DFT results

* CsZr₁₄S₁₂ (space group No. 65), compare: mixture: DFT-LDA V_0 (LDA) 19.61 A^3/atom, formation energy in the local density approximation -1.587 eV per atom
* SrCa₃Y₂Hf₈Cu₃Te₆ (space group No. 139), compare: mixture: DFT-LDA V_0 (LDA) 23.91 A^3/atom, formation energy in the local density approximation -0.887 eV per atom
* Hf₃Hg₂N₂ (space group No. 166), compare: mixture: DFT-LDA V_0 (LDA) 15.13 A^3/atom, formation energy in the local density approximation -1.286 eV per atom
* BaIrSi₃ (space group No. 107), compare: mixture: DFT-LDA V_0 (LDA) 18.56 A^3/atom, formation energy in the local density approximation -0.634 eV per atom
* LuFe2SiC (space group Cmcm), compare: elements: DFT-LDA V_0 (LDA) 11.96 A^3/atom, formation energy in the local density approximation -0.623 eV per atom, maximum local magnetic moment (LDA) 0.00 Bohr magnetons
* GaTiV₂N₂ (space group No. 194), compare: mixture: DFT-LDA V_0 (LDA) 10.37 A^3/atom, formation energy in the local density approximation -1.392 eV per atom, maximum local magnetic moment (LDA) 0.00 Bohr magnetons
* Sc2NiGe6 (space group Cmmm), compare: mixture: DFT-LDA V_0 (LDA) 16.36 A^3/atom, formation energy in the local density approximation -0.544 eV per atom
* CuNbSe₂ (space group No. 58), compare: mixture: DFT-LDA V_0 (LDA) 17.71 A^3/atom, formation energy in the local density approximation -0.656 eV per atom
* Y3Si2 (space group R-3), compare: mixture: DFT-LDA V_0 (LDA) 23.02 A^3/atom, formation energy in the local density approximation -0.736 eV per atom
* Ca₄Hf₃Ta₂N₁₀ (space group No. 12), compare: mixture: DFT-LDA V_0 (LDA) 12.59 A^3/atom, formation energy in the local density approximation -1.740 eV per atom
* Ba₇Ta₈O₂₄ (space group No. 221), compare: mixture: DFT-LDA V_0 (LDA) 13.32 A^3/atom, formation energy in the local density approximation -3.313 eV per atom
* RbMoO₃ (space group No. 221), compare: mixture: DFT-LDA V_0 (LDA) 12.00 A^3/atom, formation energy in the local density approximation -2.349 eV per atom